Formula; Symmetry; System; Method; Maximum atomic displacement in the host lattice [angstrom]
ordered Zr0.75Ti0.25N; Cmmm; neutral hydrogen at an interstitial site, 32-atom supercell; r²SCAN; 0.146